{"formula": "TlAuSe3", "sg": "C2/c", "xc": "r2SCAN+rVV10", "remark": "the crystal is unstable", "exothermicity of the O2 uptake reaction [eV per molecule]": 3.07}
{"formula": "actinium nickel palladium oxide (Ac2NiPdO6)", "sg": "R-3", "xc": "r2SCAN+U", "E_form [eV/atom]": -2.4}
{"formula": "lanthanum bismuth oxide (LaBi3O6)", "sg": "P31c", "xc": "PBE", "volume [Å³ per atom]": 16}
{"formula": "lithium magnesium nickel germanide (LiMgNi4Ge2)", "sg": "P4/mmm", "xc": "r2SCAN", "shear modulus [GPa]": 50, "Young's modulus of elasticity [GPa]": 135}